Calculated properties

compound  symmetry  system  functional  remark  result
Mn3FeNi2  P4/mmm, tetragonal  (110) facet, 8.1 Å thick film  MEAM (force field)  -  surface formation energy 1.27 J/m2
MnCo3Ga4  P4/mmm, tetragonal  -  r²SCAN  doubtful  G_H 65.53 GPa; E_VRH 170.9 GPa; elastic stiffness constant C11 194.3 GPa; elastic stiffness constant C12 113.9 GPa; elastic stiffness constant C13 128.2 GPa; elastic stiffness constant C33 179.4 GPa
MgTi4InC2  P-6m2, hexagonal  In_Mg^× center, calculated in a cell of 32 atoms  PBEsol  -  density of states N(E) averaged over approximately E_F ± 0.4 eV 0.568 states/eV per atom
ordered Ta0.5Nb0.5C  P-6m2, hexagonal  Nb_i^× center, 32-atom cell, chemical potentials of the pure elements  PBEsol  doubtful  energy of formation 4.16 eV
YTi2Pd9  P4/mmm, tetragonal  Y_Pd^× center (site 3 of 4), 24-atom cell, chemical potentials of the pure elements  PBEsol  -  energy of formation 1.97 eV
WMoS3Te  R3m, rhombohedral  Te_Mo^× center, calculated in a cell of 54 atoms  SCAN+rVV10  -  total spin moment m_s of the cell 2.002 μ_B; largest local spin magnetic moment μ_spin 0.160 μ_B
CaRh2Ge2  I4/mmm, tetragonal  Na_Ca center, substituted fraction x = 1/5  r²SCAN  -  substitutional energy 1.56 eV
Ag2BiSbO2S2  Imma, orthorhombic  -  r2SCAN+D3(BJ)  doubtful  orientationally averaged effective hole mass (harmonic average) 0.480 m0